Within DFT (r2SCAN), ZnTiWO6 (space group P-31c) is found to have an O 2p PDOS per atom integrated over occupied states of 4.9 and an occupied O 2p band center relative to the valence band maximum of -2.50 eV. tetragonal AuPd4Pt (space group P4/mmm, #123) was studied in DFT (r2SCAN), where its Pd 4d PDOS per atom integrated over occupied states equals 9.3, its occupied Pd 4d band centre relative to EF equals -2.48 eV, its Pt 5d PDOS per atom integrated over occupied states equals 8.9, its occupied Pt 5d band centre relative to EF equals -3.17 eV, its Au 5d PDOS per atom integrated over occupied states equals 9.7 and its occupied Au 5d band centre relative to EF equals -4.06 eV. PdPtSe4 (space group C2/m) was studied in r2SCAN+rVV10, where its Pd 4d PDOS per atom integrated over occupied states equals 8.8, its occupied Pd 4d band centre relative to EF equals -4.09 eV, its Pt 5d PDOS per atom integrated over occupied states equals 8.4, its occupied Pt 5d band centre relative to EF equals -4.36 eV, its Se 4p PDOS per atom integrated over occupied states equals 4.3 and its occupied Se 4p band centre relative to EF equals -3.78 eV. Ba2Mg5Ag4 (space group Fmmm) was studied in DFT (r2SCAN), where its Ba 5p PDOS per atom integrated over occupied states equals 6.0, its occupied Ba 5p band centre relative to EF equals -14.16 eV, its Ag 4d PDOS per atom integrated over occupied states equals 9.9 and its occupied Ag 4d band centre relative to EF equals -5.15 eV. orthorhombic Ba2InPt (space group Amm2, #38) was studied in DFT (r2SCAN), where its In 5p PDOS per atom integrated over occupied states equals 2.8 and its occupied In 5p band centre relative to EF equals -1.66 eV. orthorhombic nickel arsenate (space group Cmce, #64) was studied in r2SCAN+U, where its O 2p PDOS per atom integrated over occupied states equals 5.1 and its occupied O 2p band center relative to the valence band maximum equals -3.24 eV. Within r2SCAN+rVV10, triclinic C16H12F3NO2 (space group P-1, #2) is found to have a C 2p PDOS per atom integrated over occupied states of 2.7, an occupied C 2p band center relative to the valence band maximum of -4.94 eV, a H 1s PDOS per atom integrated over occupied states of 0.7, an occupied H 1s band center relative to the valence band maximum of -5.55 eV, an O 2p PDOS per atom integrated over occupied states of 4.3 and an occupied O 2p band center relative to the valence band maximum of -4.24 eV. orthorhombic GeSe4Y5 (space group Immm, #71) was studied in DFT (r2SCAN), where its Y 4d PDOS per atom integrated over occupied states equals 2.1, its Ge 4s PDOS per atom integrated over occupied states equals 1.3, its occupied Ge 4s band centre relative to EF equals -8.61 eV, its Ge 4p PDOS per atom integrated over occupied states equals 3.3, its occupied Ge 4p band centre relative to EF equals -2.13 eV and its Se 4p PDOS per atom integrated over occupied states equals 4.6. double perovskite Eu2HoO6Ta was studied in DFT (r2SCAN), where its Eu 5d PDOS per atom integrated over occupied states equals 0.8, its occupied Eu 5d band center relative to the valence band maximum equals -5.88 eV, its Eu 4f PDOS per atom integrated over occupied states equals 6.9, its occupied Eu 4f band center relative to the valence band maximum equals -0.09 eV, its Ho 5d PDOS per atom integrated over occupied states equals 1.2 and its occupied Ho 5d band center relative to the valence band maximum equals -6.16 eV. Within DFT (r2SCAN), monoclinic zirconium phosphate sulfate (space group Pc, #7) is found to have a Zr 4d PDOS per atom integrated over occupied states of 1.7, an occupied Zr 4d band center relative to the valence band maximum of -4.01 eV, a P 3p PDOS per atom integrated over occupied states of 1.0, an occupied P 3p band center relative to the valence band maximum of -4.88 eV, a S 3p PDOS per atom integrated over occupied states of 1.2 and an occupied S 3p band center relative to the valence band maximum of -6.80 eV. tetragonal GePt9Zr2 (space group P4/mmm, #123) was studied in DFT (r2SCAN), where its Zr 4d PDOS per atom integrated over occupied states equals 2.9, its occupied Zr 4d band centre relative to EF equals -4.07 eV, its Pt 5d PDOS per atom integrated over occupied states equals 9.0, its occupied Pt 5d band centre relative to EF equals -3.76 eV, its Ge 4s PDOS per atom integrated over occupied states equals 1.6 and its occupied Ge 4s band centre relative to EF equals -9.24 eV. Within DFT (r2SCAN), orthorhombic LaNi10Sr (space group Pmmm, #47) is found to have a La 5d PDOS per atom integrated over occupied states of 2.6, an occupied La 5d band centre relative to EF of -2.93 eV, a La 4f PDOS per atom integrated over occupied states of 0.3, an occupied La 4f band centre relative to EF of -1.83 eV, a Ni 3d PDOS per atom integrated over occupied states of 8.9 and an occupied Ni 3d band centre relative to EF of -1.84 eV.